individual Bi atom on an uncovered InAs(110) substrate
functional: r2SCAN+rVV10
adatom–As bond length (shortest) at the most stable site: 2.83 Å
vertical distance above the outermost atom of the clean surface, at the minimum-energy site: 1.02 Å
Bader charge in the ground-state adsorption site: 0.06 e
absolute Hirshfeld spin moment of the adatom at its most stable site: 0.63 Bohr magnetons